Computed values

At the r²SCAN molecular dynamics level, one impact of a neutral 5 eV Cl atom on amorphous SiO2 bearing F, in a rearranged configuration (incidence ⊥ surface, F 0.56 Å off the incident axis at depth 1.4 Å, Si 0.92 Å off it at depth 2.3 Å, slab T = 0 K, depth from the top host atom (+ below, − above)) (remark: one trajectory, not a mean; a learned potential made the glass) shows a r(projectile–nearest atom) at t = 124.2 fs of 2.17 angstrom, a r(projectile–nearest atom) at t = 166.2 fs of 2.14 angstrom, a r(projectile–nearest atom) at t = 250.2 fs of 2.15 angstrom, a r(projectile–nearest atom) at t = 280.2 fs of 2.48 angstrom, a r(projectile–nearest atom) at t = 304.2 fs of 2.86 angstrom and a r(projectile–nearest atom) at t = 352.2 fs of 3.50 angstrom. According to r²SCAN molecular dynamics, one impact of a neutral 25 eV Ar atom on Cl-covered GaN(0001), θ = 0.75 per top Ga atom (0° incidence, aimed 0.1 Å from the midpoint of the widest opening between the uppermost atoms, line of flight 0.89 Å from a Ga atom lying 0.1 Å beneath the top and 0.96 Å from a N atom lying 0.7 Å beneath the top, T_slab = 0 K, depths below the topmost host atom (negative above)) (remark: one trajectory, not a mean) has a r(projectile–nearest atom) at t = 40.8 fs of 1.63 angstrom, a r(projectile–nearest atom) at t = 42.7 fs of 1.68 angstrom, a r(projectile–nearest atom) at t = 77.6 fs of 2.47 angstrom, a r(projectile–nearest atom) at t = 116.9 fs of 3.18 angstrom, a r(projectile–nearest atom) at t = 155.8 fs of 3.35 angstrom and a r(projectile–nearest atom) at t = 195.1 fs of 3.89 angstrom. At the r²SCAN molecular dynamics level, one impact of a neutral 25 eV Ar atom on Si(111) bearing one H on each top Si atom, 5.2 per nm² of these then exchanged for Br (normal incidence at 0 K, aimed 0.1 Å off the highest Si, the path missing an H 1.5 Å above the top by 0.11 Å and a top-level Si by 0.10 Å, z measured downward from the host's highest atom, negative above it) (remark: one trajectory, not a mean) shows a r(projectile–nearest atom) at t = 35.3 fs of 1.94 angstrom, a r(projectile–nearest atom) at t = 47.2 fs of 2.06 angstrom, a r(projectile–nearest atom) at t = 154.3 fs of 2.54 angstrom, a r(projectile–nearest atom) at t = 260.7 fs of 2.96 angstrom, a r(projectile–nearest atom) at t = 300.9 fs of 3.44 angstrom and a r(projectile–nearest atom) at t = 357 fs of 4.16 angstrom. According to r²SCAN molecular dynamics, one impact of a neutral 25 eV Xe atom on bare monoclinic HfO2(-111) (incident along the normal, aimed at a point 0.1 Å from the highest Hf atom, on a line that passes 1.69 Å from O at the top and 0.10 Å from Hf 0.9 Å below the top, slab at 0 K, depths below the host's highest atom, negative above it) (remark: one trajectory, not a mean) has a r(projectile–nearest atom) at t = 73.1 fs of 2.41 angstrom, a r(projectile–nearest atom) at t = 107.8 fs of 3.01 angstrom, a r(projectile–nearest atom) at t = 140.1 fs of 3.31 angstrom and a r(projectile–nearest atom) at t = 171.7 fs of 3.74 angstrom.